First-principles data

| compound | symmetry | system | experiment | theory | remark | result |
|---|---|---|---|---|---|---|
| ordered GaAs₀.₈Sb₀.₂ | R3m | - | - | PBE | - | elastic constant C44 33.06 GPa |
| MoAlSi | P3212 | - | - | LDA | - | density of states within about 0.4 eV of the Fermi energy 0.443 states/eV per atom |
| orthorhombic CaCl₂ | Pnnm | (001) slab, 10.3 Å film | - | rSCAN | - | CBM depth below vacuum 1.46 eV |
| tungstenite (WS₂) | P6₃/mmc | sheet, 2 layers | - | r2SCAN | - | electron effective mass m* 0.61 mₑ |
| Hf₂MgN₃I | P4/mmm | Cu atom occupying a Mg lattice site (Cu_Mg), 1 in 4 | - | PBE | - | ΔE_sub 2.72 eV |
| ordered W₀.₅Mo₀.₅C | Pmm2 | N atom occupying a C lattice site (N_C) (next to 2 Mo and 4 W), 1 in 16 | - | PET-MAD-S 1.6 (machine-learned potential) | - | ΔE_sub -0.67 eV |
| GaInSeTe | R3m | - | - | PET-OMat-S+D3(BJ) (machine-learned potential) | without LO-TO splitting | top zone-centre optical mode 244 cm-1 |
| SiO₂ | I4̄ | (110) slab, 12.5 Å film | SiO2 (amorphous): electron affinity 0.9 eV (300 K, approximate) | PBE | - | CBM depth below vacuum 4.33 eV |
| Ga₄PAsSb₂ | Cm | (010) slab, 10.3 Å film | - | RPBE | - | CBM depth below vacuum 3.82 eV |
| FeAl2B6 | C2/m | neutral B-on-Al antisite, 27-atom cell, from the pure elements | - | PBEsol | - | formation energy E_f 2.07 eV |
| HfGeTe₄ | Cmc2₁ | - | - | vdW-DF-cx | doubtful: it includes the strain energy of another functional's geometry | ΔEf -0.47 eV atom⁻¹ |
| Sn₃TeSSe₄ | - | sheet | - | PBEsol | doubtful | CBM depth below vacuum 5.21 eV |